DFT results

BiSbIn2O6 [Pmn21], +1% uniaxial strain parallel to [001]; r2SCAN; longest distance from Bi to its first shell of neighbours 2.219 Å; mean transverse strain -0.317 %
Cd2Sn2As2BiSb [C2], +1.2% uniaxial strain parallel to [100]; r2SCAN; longest distance from Bi to its first shell of neighbours 2.893 Å; mean transverse strain -0.394 %